DFT results

compound; symmetry; system; functional; remark; result
Al4TeSeS2; Fmm2, orthorhombic; -; PBE; -; D(E) averaged from about 0.2 eV below to about 0.2 eV above EF 0.085 states/eV per atom
FeCo2Ni; P4mm, tetragonal; -; WC; -; "D(E) averaged from about 0.2 eV below to about 0.2 eV above EF 0.862 states/eV per atom; mean Fermi speed 3.306 10⁵ m/s; spin polarization near the Fermi level -57.07 %; largest atomic spin magnetic moment 2.576 μB"
fcc Cu; -; -; PBE; -; "D(E) averaged from about 0.2 eV below to about 0.2 eV above EF 0.297 states/eV per atom; mean Fermi speed 10.92 10⁵ m/s"
CoAgCu6; P4/mmm, tetragonal; -3% (001) biaxial strain, out-of-plane dimension fixed; PBEsol; -; "D(E) averaged from about 0.2 eV below to about 0.2 eV above EF 0.608 states/eV per atom; spin polarization near the Fermi level -60.12 %; largest atomic spin magnetic moment 1.256 μB"
Au3Ag3Sn2; Amm2; -3.6% biaxial strain in the (001) plane, other dimensions held; PBE; doubtful; "D(E) averaged from about 0.2 eV below to about 0.2 eV above EF 0.281 states/eV per atom; total energy per atom referenced to zero strain 33.71 meV/atom"
FeBr2; -; atomically thin sheet, biaxial in-plane strain ε = +2%; PBEsol; -; "D(E) averaged from about 0.2 eV below to about 0.2 eV above EF 0.941 states/eV per atom; spin polarization near the Fermi level -100 %; largest atomic spin magnetic moment 3.461 μB; total energy per atom referenced to zero strain 4.440 meV/atom; mean normal membrane stress (tension positive) 0.939 N/m"
La2PdCoSi4; Amm2; -; WC; -; D(E) averaged from about 0.2 eV below to about 0.2 eV above EF 0.361 states/eV per atom
B2 YRh; -; ε = -2.25% along [001], all other strain components zero; PBEsol; -; "D(E) averaged from about 0.2 eV below to about 0.2 eV above EF 0.493 states/eV per atom; total energy per atom referenced to zero strain 4.293 meV/atom; uniaxial tensile stress (negative in compression) -3.481 GPa"
hexagonal close-packed Lu; -; -; PBE; -; "D(E) averaged from about 0.2 eV below to about 0.2 eV above EF 1.716 states/eV per atom; mean Fermi speed 2.928 10⁵ m/s"
Ru2PtNi; P4/mmm, tetragonal; -1.2% uniaxial strain parallel to [100]; PBE; -; "D(E) averaged from about 0.2 eV below to about 0.2 eV above EF 1.671 states/eV per atom; mean Fermi speed 3.014 10⁵ m/s; total energy per atom referenced to zero strain 1.826 meV/atom; uniaxial tensile stress (negative in compression) -3.311 GPa"
ZrNbO4; P-4m2, tetragonal; +1.5% isotropic strain within the (001) plane; revPBE; doubtful: the average over energy may be far from the value at the Fermi level itself, and can even change the other way; D(E) averaged from about 0.2 eV below to about 0.2 eV above EF 0.650 states/eV per atom
VFe3N; P4/mmm, tetragonal; -1.5% (110) biaxial strain, out-of-plane dimension fixed; LDA; -; "D(E) averaged from about 0.2 eV below to about 0.2 eV above EF 1.040 states/eV per atom; spin polarization near the Fermi level 11.46 %; largest atomic spin magnetic moment 2.038 μB"
Zn3SeTe2; P-3m1, trigonal; -; PBEsol; doubtful; D(E) averaged from about 0.2 eV below to about 0.2 eV above EF 0.404 states/eV per atom
Fe3In2; R-3m, rhombohedral; -; PW91; -; "D(E) averaged from about 0.2 eV below to about 0.2 eV above EF 0.931 states/eV per atom; spin polarization near the Fermi level -49.43 %; largest atomic spin magnetic moment 2.203 μB"
ZrTi3Si4; Pm, monoclinic; -; PBEsol; -; D(E) averaged from about 0.2 eV below to about 0.2 eV above EF 0.307 states/eV per atom
Fe3Co4Pt; Cmmm; +2.4% uniaxial strain along [001]; PW91; -; "D(E) averaged from about 0.2 eV below to about 0.2 eV above EF 0.652 states/eV per atom; spin polarization near the Fermi level -51.32 %; largest atomic spin magnetic moment 2.786 μB"
Mn2PdZn; P4/mmm, tetragonal; keeping the Mn2AuZn lattice; RPBE; -; "D(E) averaged from about 0.2 eV below to about 0.2 eV above EF 0.570 states/eV per atom; mean Fermi speed 5.224 10⁵ m/s; spin polarization near the Fermi level -37.11 %; largest atomic spin magnetic moment 3.800 μB"
AlBAsSb; R3m, rhombohedral; -; PBE+D3(BJ); -; "D(E) averaged from about 0.2 eV below to about 0.2 eV above EF 0.197 states/eV per atom; mean Fermi speed 4.076 10⁵ m/s"
MoCo2; Fd-3m, cubic; keeping the NbCo2 lattice; PBEsol; -; "D(E) averaged from about 0.2 eV below to about 0.2 eV above EF 1.624 states/eV per atom; spin polarization near the Fermi level -31.37 %; largest atomic spin magnetic moment 0.778 μB"
Li2AuSb; F-43m, cubic; +2.4% uniaxial strain parallel to [111]; PBE; -; D(E) averaged from about 0.2 eV below to about 0.2 eV above EF 0.088 states/eV per atom
Pb2CGe; P-4m2, tetragonal; sheared by +2.25% between the [001] and [100] axes; LDA; -; "D(E) averaged from about 0.2 eV below to about 0.2 eV above EF 0.305 states/eV per atom; total energy per atom referenced to zero strain 0.985 meV/atom; tangential stress 0.572 GPa"
Cu4PdNiSn2; Pmm2, orthorhombic; -1% isotropic strain within the (001) plane; LDA; -; D(E) averaged from about 0.2 eV below to about 0.2 eV above EF 0.386 states/eV per atom
LiVNBr; P-6m2, hexagonal; at 2 gigapascals; LDA; -; "D(E) averaged from about 0.2 eV below to about 0.2 eV above EF 0.529 states/eV per atom; spin polarization near the Fermi level -16.38 %; largest atomic spin magnetic moment 0.715 μB"
W2Mo; P-3m1, trigonal; -1.5% isotropic strain within the (0001) plane; PBE; -; "D(E) averaged from about 0.2 eV below to about 0.2 eV above EF 0.486 states/eV per atom; mean Fermi speed 8.040 10⁵ m/s; half-trace of the in-plane stress tensor (compression negative) -7.908 GPa"
HfNi2Si2; I4/mmm, tetragonal; +1% isotropic strain within the (100) plane; RPBE; -; D(E) averaged from about 0.2 eV below to about 0.2 eV above EF 0.538 states/eV per atom
cubic Laves phase LaAl2; Fd-3m, cubic; at 6 gigapascals; revPBE; -; D(E) averaged from about 0.2 eV below to about 0.2 eV above EF 0.575 states/eV per atom
HfTaMo2Si4; Pmmm, orthorhombic; -; PBE; -; D(E) averaged from about 0.2 eV below to about 0.2 eV above EF 0.575 states/eV per atom
CoNiSi2; P4/mmm; -; r2SCAN; -; "D(E) averaged from about 0.2 eV below to about 0.2 eV above EF 0.481 states/eV per atom; mean Fermi speed 4.163 10⁵ m/s"
P; Cmce; at 1 GPa; LDA; -; D(E) averaged from about 0.2 eV below to about 0.2 eV above EF 0.087 states/eV per atom
Ag2H2PCl; Amm2, orthorhombic; at 12 gigapascals; LDA; -; D(E) averaged from about 0.2 eV below to about 0.2 eV above EF 0.065 states/eV per atom
Sr2IrCoO6; I4/m, tetragonal; -; optB88-vdW; -; "D(E) averaged from about 0.2 eV below to about 0.2 eV above EF 0.565 states/eV per atom; spin polarization near the Fermi level -39.11 %; largest atomic spin magnetic moment 2.730 μB"
YNiC2; Amm2, orthorhombic; -1% isotropic strain within the (001) plane; LDA; -; "D(E) averaged from about 0.2 eV below to about 0.2 eV above EF 0.329 states/eV per atom; mean Fermi speed 3.451 10⁵ m/s; total energy per atom referenced to zero strain 2.441 meV/atom; half-trace of the in-plane stress tensor (compression negative) -3.176 GPa"